DFT results

Compound & Symmetry & Functional & Result \\
\hline
BaRh2AsP & I4mm, #107 & SOGGA & electronic DOS in a window of about ±0.2 eV centered on the Fermi energy 0.597 states/eV per atom \\
TiZrTa2Si2 & I4mm, #107 & DFT (PBEsol) & electronic DOS in a window of about ±0.2 eV centered on the Fermi energy 0.499 states/eV per atom; VRH shear modulus G 54.72 GPa; Young's modulus (Voigt–Reuss–Hill average) 147.8 GPa; c11 204.4 GPa; c12 193.4 GPa; c13 85.59 GPa \\